Simulation summary

1. Ag substituting for Cu at the Σ5 (210)[001] symmetric tilt grain boundary in fcc Cu, one Ag atom per 0.14 nm² of boundary, pulled along its normal at 0 K with the lateral lattice held, 30-site bicrystal 3.6 Å across at its narrowest with boundaries 12 Å apart: PBEsol (remark: not checked against measurements; usually a few % past an instability) theoretical strength σth (maximum normal stress in tension) 17.6 GPa